alpha-quartz SiO2 (space group P3221), Hf on Si's site next to interstitial Cu, charge +2, spin 1/2, about C1 symmetry, nucleus: Hf with 4 O at 1.88 to 2.02 Å, part of the defect, 2.97 Å from the atom with the most spin by DD-PBE0 on HSE06 geometries => spin-up minus spin-down electron count in the atom's Voronoi cell -0.003 electrons
monoclinic zirconia, Zr-site Ni (Ni_Zr), charge 0, spin 1, about C1 symmetry, nucleus: O with 3 Zr at 2.05 to 2.20 Å, 4.08 Å from the atom with the most spin by r2SCAN on HSE06 geometries (remark: a lower, rearranged state exists) => spin-up minus spin-down electron count in the atom's Voronoi cell 0.055 electrons
diamond cubic silicon (space group #227), complex formed by substitutional Au and substitutional Al (Au_Si–Al_Si), charge 0, spin 1, about C3v symmetry, nucleus: Si with 4 Si at 2.35 to 2.36 Å, 5.94 Å from the atom with the most spin, mean of 6 alike by HSE06 (remark: the ground state is unsure) => spin-up minus spin-down electron count in the atom's Voronoi cell 0.031 electrons, Ns↑ − Ns↓ in the atom's PAW sphere 0.002 electrons, p-orbital spin population in the atom's PAW sphere 0.013 electrons, atomic d spin population ρd (PAW sphere) 0.001 electrons
baddeleyite-type hafnium oxide, complex formed by O-site N and Hf-site Ba (N_O–Ba_Hf), charge +2, spin 1/2, on the O site with 3 Hf at a mean 2.08 Å, about C1 symmetry, nucleus: Hf with 6 O at 2.00 to 2.22 Å, 3.26 Å from the atom with the most spin by DD-PBE0 on HSE06 geometries => spin-up minus spin-down electron count in the atom's Voronoi cell 0.006 electrons
4H-silicon carbide, complex formed by Si-site Ti and Si-site Sc (Ti_Si–Sc_Si), 4H polytype, charge 0, spin 1/2, on the quasi-cubic site of Si and the quasi-cubic site of Si, about C1 symmetry, nucleus: Ti with 4 C at 1.93 to 2.02 Å, part of the defect, 5.13 Å from the atom with the most spin by r2SCAN on HSE06 geometries => spin-up minus spin-down electron count in the atom's Voronoi cell -0.003 electrons
cubic gallium phosphide, Ga antisite on the P site (Ga_P), charge -1, spin 1/2, about Cs symmetry, nucleus: Ga with 1 Ga at 2.35 Å and 3 P at 2.37 to 2.38 Å, 2.35 Å from the atom with the most spin by HSE06 => spin-up minus spin-down electron count in the atom's Voronoi cell 0.005 electrons, Ns↑ − Ns↓ in the atom's PAW sphere -0.004 electrons, p-orbital spin population in the atom's PAW sphere -0.003 electrons, atomic d spin population ρd (PAW sphere) 0.006 electrons
α-gallium nitride, complex formed by interstitial F and Ga-site Mn (F_i–Mn_Ga), charge -1, spin 2, about Cs symmetry, nucleus: F with 1 Mn at 1.82 Å and 2 Ga at 2.04 Å, part of the defect, 1.82 Å from the atom with the most spin by HSE06 => spin-up minus spin-down electron count in the atom's Voronoi cell 0.008 electrons, p-orbital spin population in the atom's PAW sphere -0.013 electrons
zinc-blende SiGe, complex formed by interstitial F and Si-site B (F_i–B_Si), an ordered alloy, charge -1, spin 1/2, about C3v symmetry, nucleus: Si with 4 Ge at 2.40 to 2.41 Å, 3.83 Å from the atom with the most spin, mean of 3 alike by PBEsol on HSE06 geometries (remark: this charge is never the stable one; probably depends on the cell's size) => spin-up minus spin-down electron count in the atom's Voronoi cell 0.007 electrons
wurtzite aluminum nitride (space group #186), complex formed by a N vacancy defect and Al-site Zr (v_N–Zr_Al), charge 0, spin 1, about Cs symmetry, nucleus: Zr with 4 N at 2.10 to 2.86 Å, part of the defect and with the most spin by r2SCAN on HSE06 geometries => spin-up minus spin-down electron count in the atom's Voronoi cell 0.780 electrons
beta-silicon nitride, Si-site vanadium, charge -1, spin 1, about Cs symmetry, nucleus: V with 4 N at 1.88 to 1.94 Å, part of the defect and with the most spin by HSE06 => spin-up minus spin-down electron count in the atom's Voronoi cell 1.812 electrons, Ns↑ − Ns↓ in the atom's PAW sphere 0.013 electrons, p-orbital spin population in the atom's PAW sphere 0.012 electrons, atomic d spin population ρd (PAW sphere) 1.774 electrons
HfZrO4 (HZO) (space group #7), Hf-site Rh (Rh_Hf), polar orthorhombic phase, Hf and Zr in alternate (001) planes, charge -2, spin 1/2, about C1 symmetry, nucleus: Hf with 7 O at 2.07 to 2.24 Å, 3.55 Å from the atom with the most spin by DD-PBE0 on HSE06 geometries => spin-up minus spin-down electron count in the atom's Voronoi cell 0.000 electrons
θ-alumina (space group #12), complex formed by Al-site Si and Al-site Mg (Si_Al–Mg_Al), charge -1, spin 1/2, on the Al site with 4 O at a mean 1.77 Å and the Al site with 6 O at a mean 1.93 Å, about C1 symmetry, nucleus: Si with 4 O at 1.68 to 1.77 Å, part of the defect and with the most spin by PBEsol on HSE06 geometries (remark: this charge is never the stable one) => spin-up minus spin-down electron count in the atom's Voronoi cell 0.333 electrons